Within r2SCAN, CrB-type strontium monogermanide [Cmcm] is found to have a plasma frequency of 2.56 eV, a rms Fermi velocity of 5.27 ×10⁵ m/s, a resistivity times mean free path of 41.7 ×10⁻¹⁶ Ω m², a lowest plasma frequency of 1.50 eV, a highest plasma frequency of 3.38 eV and a resistivity times mean free path along best axis of 26.0 ×10⁻¹⁶ Ω m².
PuRhHg [Cmcm] was studied in r2SCAN, where its plasma frequency equals 1.81 eV, its rms Fermi velocity equals 1.49 ×10⁵ m/s, its resistivity times mean free path equals 28.2 ×10⁻¹⁶ Ω m², its lowest plasma frequency equals 1.57 eV, its highest plasma frequency equals 2.08 eV and its resistivity times mean free path along best axis equals 23.9 ×10⁻¹⁶ Ω m².
Within r2SCAN, tetragonal Cu4U2As5 [I4/mmm] is found to have a plasma frequency of 2.86 eV, a rms Fermi velocity of 3.48 ×10⁵ m/s, a resistivity times mean free path of 23.0 ×10⁻¹⁶ Ω m², a lowest plasma frequency of 0.98 eV, a highest plasma frequency of 3.43 eV and a resistivity times mean free path along best axis of 16.3 ×10⁻¹⁶ Ω m².
Within r2SCAN+rVV10, monoclinic Y6Te2Se [C2/m] is found to have a plasma frequency of 2.09 eV, a rms Fermi velocity of 2.98 ×10⁵ m/s, a resistivity times mean free path of 35.4 ×10⁻¹⁶ Ω m², a lowest plasma frequency of 1.46 eV, a highest plasma frequency of 2.61 eV and a resistivity times mean free path along best axis of 22.4 ×10⁻¹⁶ Ω m².
Within r2SCAN, MnFePd4 [Cmmm] is found to have a plasma frequency of 3.59 eV, a rms Fermi velocity of 4.00 ×10⁵ m/s, a resistivity times mean free path of 17.5 ×10⁻¹⁶ Ω m², a lowest plasma frequency of 1.73 eV, a highest plasma frequency of 4.25 eV and a resistivity times mean free path along best axis of 12.3 ×10⁻¹⁶ Ω m².
Ca2NiPd3Sb4 [P-4m2] was studied in r2SCAN, where its plasma frequency equals 3.92 eV, its rms Fermi velocity equals 5.44 ×10⁵ m/s, its resistivity times mean free path equals 18.3 ×10⁻¹⁶ Ω m², its lowest plasma frequency equals 3.36 eV, its highest plasma frequency equals 4.17 eV and its resistivity times mean free path along best axis equals 16.1 ×10⁻¹⁶ Ω m².
monoclinic Bi3Pd2Ca2 [C2/m] was studied in r2SCAN+rVV10, where its plasma frequency equals 3.85 eV, its rms Fermi velocity equals 5.77 ×10⁵ m/s, its resistivity times mean free path equals 20.4 ×10⁻¹⁶ Ω m², its lowest plasma frequency equals 3.26 eV, its highest plasma frequency equals 4.33 eV and its resistivity times mean free path along best axis equals 17.1 ×10⁻¹⁶ Ω m².
Within r2SCAN, monoclinic CrYOSe2 [C2/m] is found to have a plasma frequency of 0.41 eV, a rms Fermi velocity of 1.82 ×10⁵ m/s, a resistivity times mean free path of 680 ×10⁻¹⁶ Ω m², a lowest plasma frequency of 0.28 eV, a highest plasma frequency of 0.50 eV and a resistivity times mean free path along best axis of 548 ×10⁻¹⁶ Ω m².
tetragonal Nb5Ge2As [I4/mcm] was studied in r2SCAN, where its plasma frequency equals 4.55 eV, its rms Fermi velocity equals 5.14 ×10⁵ m/s, its resistivity times mean free path equals 12.6 ×10⁻¹⁶ Ω m², its lowest plasma frequency equals 4.48 eV, its highest plasma frequency equals 4.69 eV and its resistivity times mean free path along best axis equals 12.5 ×10⁻¹⁶ Ω m².
Within r2SCAN, monoclinic PdY6As2Se3 [C2/m] is found to have a plasma frequency of 2.44 eV, a rms Fermi velocity of 3.36 ×10⁵ m/s, a resistivity times mean free path of 30.4 ×10⁻¹⁶ Ω m², a lowest plasma frequency of 1.92 eV, a highest plasma frequency of 2.83 eV and a resistivity times mean free path along best axis of 25.4 ×10⁻¹⁶ Ω m².
Within r2SCAN+rVV10, tetragonal Eu4NaS5 [I4/m] is found to have a plasma frequency of 0.84 eV, a rms Fermi velocity of 0.76 ×10⁵ m/s, a resistivity times mean free path of 58.0 ×10⁻¹⁶ Ω m², a lowest plasma frequency of 0.70 eV, a highest plasma frequency of 1.06 eV and a resistivity times mean free path along best axis of 37.4 ×10⁻¹⁶ Ω m².
monoclinic Ir7Hf3Si4 [C2/m] was studied in r2SCAN, where its plasma frequency equals 2.86 eV, its rms Fermi velocity equals 3.58 ×10⁵ m/s, its resistivity times mean free path equals 23.5 ×10⁻¹⁶ Ω m², its lowest plasma frequency equals 2.43 eV, its highest plasma frequency equals 3.30 eV and its resistivity times mean free path along best axis equals 18.3 ×10⁻¹⁶ Ω m².
monoclinic Pt2Sc2Si [C2/c] was studied in r2SCAN, where its plasma frequency equals 2.31 eV, its rms Fermi velocity equals 2.87 ×10⁵ m/s, its resistivity times mean free path equals 29.0 ×10⁻¹⁶ Ω m², its lowest plasma frequency equals 1.77 eV, its highest plasma frequency equals 2.55 eV and its resistivity times mean free path along best axis equals 23.9 ×10⁻¹⁶ Ω m².
Within r2SCAN+rVV10, monoclinic BiBa6I5 [C2/m] is found to have a plasma frequency of 3.48 eV, a rms Fermi velocity of 6.02 ×10⁵ m/s, a resistivity times mean free path of 25.7 ×10⁻¹⁶ Ω m², a lowest plasma frequency of 3.39 eV, a highest plasma frequency of 3.63 eV and a resistivity times mean free path along best axis of 24.1 ×10⁻¹⁶ Ω m².
La12ScAl3 [P4/mmm] was studied in r2SCAN, where its plasma frequency equals 2.92 eV, its rms Fermi velocity equals 2.88 ×10⁵ m/s, its resistivity times mean free path equals 18.3 ×10⁻¹⁶ Ω m², its lowest plasma frequency equals 2.69 eV, its highest plasma frequency equals 3.03 eV and its resistivity times mean free path along best axis equals 17.1 ×10⁻¹⁶ Ω m².
Within r2SCAN, UAu2Al [Pnma] is found to have a plasma frequency of 2.00 eV, a rms Fermi velocity of 2.24 ×10⁵ m/s, a resistivity times mean free path of 30.9 ×10⁻¹⁶ Ω m², a lowest plasma frequency of 1.84 eV, a highest plasma frequency of 2.23 eV and a resistivity times mean free path along best axis of 25.3 ×10⁻¹⁶ Ω m².